{"formula": "one Rh atom on free-standing graphene with a 555-777 divacancy", "case": "transition state for permeation through the layer", "xc": "r2SCAN+rVV10", "remark": "the spin state depends on the k-mesh", "Hirshfeld spin population of Rh, N↑ − N↓ [μ_B]": 0.05, "total magnetic moment [μ_B]": 0.99}